DFT results

Task: estimate the LC-ωPBE-D3(BJ)/SMD//B3LYP-D4 result for the aqueous-phase hydrolysis of the Y-O linkage by water in the Y(OH)₂(H₂O)-OY(OH)₂(H₂O) cluster representing Y₂O₃ (hydrolytic cleavage in neat water with 3 additional explicit waters) (remark: this method missed its lab check; in ωB97M-V/SMD it lies below a neighboring minimum, so is no barrier from that side; includes the metal's uptake of water; the metal may hold too few waters; forms with a further bridge, which can be much lower, were left out).
Answer: activation free energy ΔG‡ for breaking the Y-O bond at 25 °C (referenced to infinitely separated reactants) -6.8 kJ/mol